Simulation summary

formula	symmetry	functional	result	expt.
NiWN2	P63/mmc	DFT (r2SCAN)	mass density 11.79 g/cm3; ΔE vs. competing phases 30 meV/atom; crystal binding energy relative to isolated atoms 5.87 eV/atom; DOS(EF) 0.11 per eV per atom	-
Cu2CdC4N4	C2/m, No. 12	DFT (r2SCAN)	volume per atom 16.8 Å³ per atom	-
VKCsF7	P21/m, No. 11	r2SCAN+U	mass density 3.34 g/cm3; ΔE vs. competing phases 34 meV/atom	-
GaCuKF6	P4/nmm, No. 129	DFT (r2SCAN)	mass density 3.87 g/cm3; ΔE vs. competing phases 36 meV/atom; crystal binding energy relative to isolated atoms 4.02 eV/atom	-
CoFeP	F-43m, No. 216	DFT-PBE	volume per atom 12.8 Å³ per atom	-
Ir2CaP2	P3221, No. 154	DFT (r2SCAN)	theoretical electronic band gap 0.48 eV	-
EuCe2BaO6	Pmc21, No. 26	DFT (r2SCAN)	G-modulus 51 GPa; E 135 GPa	-
CoLi2OSe	Pmma, No. 51	DFT (r2SCAN)	current spin polarization along the optimal direction 0.0 %; largest altermagnetic splitting between spin-up and spin-down bands 0.00 eV; average AM spin splitting 0.000 eV; stabilization energy of the best altermagnetic state over the best non-altermagnetic state -1.4 meV per magnetic atom	-
Mn4Cu5F18	C2, No. 5	DFT (r2SCAN)	maximum atomic magnetic moment μ_max 4.10 μ_B; μ_0M_s 0.54 T; lowest energy among non-FM spin configurations, referenced to FM 8.9 meV per magnetic atom	-
LiGaS2	I-42d	DFT-PBEsol	net spin moment 0.00 μ_B/atom	-
LuLaSe3	Pnma, No. 62	r2SCAN+rVV10	formation energy from the elements -2.22 eV/atom	-
hexagonal GeSb4Te7	P-3m1	r2SCAN+rVV10	formation energy from the elements -0.12 eV/atom	formation enthalpy -135.32 kJ/mol (layered tetradymite-like, 298 K, silver-saturated, extrapolated from 455-505 K, EMF of galvanic cells)
SnGaNi4Mn2	R-3m, No. 166	DFT (r2SCAN)	volume per atom 12.8 Å³ per atom	-
NbCuK2S4	Fddd, No. 70	r2SCAN+rVV10	theoretical electronic band gap 2.20 eV	-
Sillén-type BiBaO2Br	Cmcm, No. 63	HSEsol	theoretical lowest direct bandgap 4.25 eV; mass density 6.81 g/cm3	-
VCrCa2O6	P21/c, No. 14	r2SCAN+U	largest altermagnetic splitting between spin-up and spin-down bands 0.08 eV; average AM spin splitting 0.015 eV; stabilization energy of the best altermagnetic state over the best non-altermagnetic state 2.5 meV per magnetic atom	-